DFT results

| compound | symmetry | case | method | remark | result |
|---|---|---|---|---|---|
| Mo$_2$C (molybdenum hemicarbide) | Pbcn, No. 60 | vacancy-mediated migration of bismuth, substituting for Mo, with an Mo vacancy partner, cell setting a < c < b, rich conditions bounded by the elemental phases or by spontaneous vacancy formation, other compounds neglected | r2SCAN meta-GGA | this method missed its lab check; diffusion in real samples may be far faster | diffusion activation energy at the equilibrium vacancy concentration under Mo-rich conditions 4.47 eV; diffusion activation energy at the equilibrium vacancy concentration under C-rich conditions 4.22 eV |
| NbC (columbium carbide) | Fm-3m, No. 225 | vacancy-mediated migration of cadmium, Nb-site species + V_Nb pair, chemical-potential range cut off by elemental precipitation or spontaneous vacancies, stability against other compounds not imposed | optB86b-vdW on r²SCAN geometries | the same calculation in r2SCAN missed its lab check; an upper bound; diffusion in real samples may be far faster | diffusion activation energy at the equilibrium vacancy concentration under Nb-rich conditions 7.08 eV; diffusion activation energy at the equilibrium vacancy concentration under C-rich conditions 6.96 eV |
| RuSi (ruthenium monosilicide) | Pm-3m, No. 221 | vacancy-mediated migration of zinc, Si-site species + V_Si pair, chemical-potential range cut off by elemental precipitation or spontaneous vacancies, stability against other compounds not imposed | optB86b-vdW on r²SCAN geometries | the same calculation in r2SCAN missed its lab check; may not be converged with the cell's size; diffusion in real samples may be far faster | diffusion activation energy at the equilibrium vacancy concentration under Ru-rich conditions 1.99 eV; diffusion activation energy at the equilibrium vacancy concentration under Si-rich conditions 2.59 eV |
| RhSi | Pnma | Co migration by the vacancy mechanism, on Rh's site, paired with a vacancy of Rh, axes b < a < c, rich limits set by the pure elements or spontaneous vacancies, ignoring other compounds | optB86b-vdW on r²SCAN geometries | the same calculation in r2SCAN missed its lab check; an upper bound; diffusion in real samples may be far faster | diffusion activation energy at the equilibrium vacancy concentration under Rh-rich conditions 5.52 eV; diffusion activation energy at the equilibrium vacancy concentration under Si-rich conditions 3.95 eV |
| MoP (molybdenum monophosphide) | P-6m2, No. 187 | vacancy-mediated migration of beryllium, P-site species + V_P pair, chemical-potential range cut off by elemental precipitation or spontaneous vacancies, stability against other compounds not imposed | RPBE on r²SCAN geometries | the same calculation in r2SCAN missed its lab check; diffusion in real samples may be far faster | diffusion activation energy at the equilibrium vacancy concentration under Mo-rich conditions 3.55 eV; diffusion activation energy at the equilibrium vacancy concentration under P-rich conditions 4.80 eV |
| ZrC (zirconium(IV) carbide) | Fm-3m, No. 225 | vacancy-mediated migration of cadmium, C-site species + V_C pair, chemical-potential range cut off by elemental precipitation or spontaneous vacancies, stability against other compounds not imposed | PBEsol on r²SCAN geometries | the same calculation in r2SCAN missed its lab check; diffusion in real samples may be far faster | diffusion activation energy at the equilibrium vacancy concentration under Zr-rich conditions 3.15 eV; diffusion activation energy at the equilibrium vacancy concentration under C-rich conditions 4.11 eV |
| Ti$_3$SiC$_2$ (titanium carbosilicide) | P6$_3$/mmc, No. 194 | vacancy-mediated migration of iron, substitutional on the Si site, paired with V_Si | PBEsol on r²SCAN geometries | the same calculation in r2SCAN missed its lab check; a lower path may be missing; diffusion in real samples may be far faster | diffusion activation energy at the equilibrium vacancy concentration, bulk Si reference 3.39 eV |
| MoN (molybdenum mononitride) | Pnma, No. 62 | vacancy-mediated migration of niobium, on the Mo site, paired with a V_Mo, axes b < c < a, rich limits from the pure elements or spontaneous vacancy formation, competing phases ignored | RPBE on r²SCAN geometries | the same calculation in r2SCAN missed its lab check; the perfect host can distort, which makes this less sure; diffusion in real samples may be far faster | diffusion activation energy at the equilibrium vacancy concentration under Mo-rich conditions 3.23 eV; diffusion activation energy at the equilibrium vacancy concentration under N-rich conditions 2.79 eV |
| ScAl | Pm-3m | Ti migration by the vacancy mechanism, on Sc's site, paired with a vacancy of Sc, rich limits set by the pure elements or spontaneous vacancies, ignoring other compounds | PBEsol on r²SCAN geometries | the same calculation in r2SCAN missed its lab check; the whole cell distorts, so it may depend on the cell's size; diffusion in real samples may be far faster | diffusion activation energy at the equilibrium vacancy concentration under Sc-rich conditions 3.00 eV; diffusion activation energy at the equilibrium vacancy concentration under Al-rich conditions 2.06 eV |
| HfC | Fm-3m | Pd migration by the vacancy mechanism, on Hf's site, paired with a vacancy of Hf, rich limits set by the pure elements or spontaneous vacancies, ignoring other compounds | PBEsol on r²SCAN geometries | the same calculation in r2SCAN missed its lab check; a lower path may be missing; diffusion in real samples may be far faster | diffusion activation energy at the equilibrium vacancy concentration under Hf-rich conditions 11.35 eV; diffusion activation energy at the equilibrium vacancy concentration under C-rich conditions 10.13 eV |
| TaC (tantalum(IV) carbide) | Fm-3m, No. 225 | vacancy-mediated migration of sodium, Ta-site species + V_Ta pair, chemical-potential range cut off by elemental precipitation or spontaneous vacancies, stability against other compounds not imposed | RPBE on r²SCAN geometries | the same calculation in r2SCAN missed its lab check; diffusion in real samples may be far faster | diffusion activation energy at the equilibrium vacancy concentration under Ta-rich conditions 7.80 eV; diffusion activation energy at the equilibrium vacancy concentration under C-rich conditions 7.39 eV |
| RuTi | Pm-3m, No. 221 | vacancy-mediated migration of rhodium, Ru-site species + V_Ru pair, chemical-potential range cut off by elemental precipitation or spontaneous vacancies, stability against other compounds not imposed | RPBE on r²SCAN geometries | the same calculation in r2SCAN missed its lab check; an upper bound; diffusion in real samples may be far faster | diffusion activation energy at the equilibrium vacancy concentration under Ru-rich conditions 6.34 eV; diffusion activation energy at the equilibrium vacancy concentration under Ti-rich conditions 4.86 eV |
| Ta2N | P-31m | Rh migration by the vacancy mechanism, on Ta's site, paired with a vacancy of Ta, rich limits set by the pure elements or spontaneous vacancies, ignoring other compounds | PBEsol on r²SCAN geometries | the same calculation in r2SCAN missed its lab check; diffusion in real samples may be far faster | diffusion activation energy at the equilibrium vacancy concentration under Ta-rich conditions 5.67 eV; diffusion activation energy at the equilibrium vacancy concentration under N-rich conditions 4.08 eV |
| Ni$_2$Si (dinickel silicide) | Pnma, No. 62 | vacancy-mediated migration of cobalt, substitutional on the Ni site, paired with a Ni vacancy, b < a < c setting, chemical potentials limited by the elemental phases or spontaneous vacancy formation, competing compounds neglected | PBEsol on r²SCAN geometries | the same calculation in r2SCAN missed its lab check; diffusion in real samples may be far faster | diffusion activation energy at the equilibrium vacancy concentration under Ni-rich conditions 2.63 eV; diffusion activation energy at the equilibrium vacancy concentration under Si-rich conditions 1.69 eV |
| N$_3$Nb$_4$ | I4/mmm, No. 139 | vacancy-mediated migration of silicon, Nb-site species + V_Nb pair, chemical-potential range cut off by elemental precipitation or spontaneous vacancies, stability against other compounds not imposed | r2SCAN meta-GGA | this method missed its lab check; diffusion in real samples may be far faster | diffusion activation energy at the equilibrium vacancy concentration under Nb-rich conditions 4.65 eV; diffusion activation energy at the equilibrium vacancy concentration under N-rich conditions 3.02 eV |
| Al$_3$Ni$_2$ | P-3m1, No. 164 | vacancy-mediated migration of germanium, Ge_Ni + V_Ni start, lowest-energy pair with Ge on the Al site, rich limits from the elemental phases or spontaneous vacancy formation, competing phases ignored | optB86b-vdW on r²SCAN geometries | the same calculation in r2SCAN missed its lab check; an upper bound; diffusion in real samples may be far faster | diffusion activation energy at the equilibrium vacancy concentration under Ni-rich conditions 4.37 eV; diffusion activation energy at the equilibrium vacancy concentration under Al-rich conditions 2.83 eV |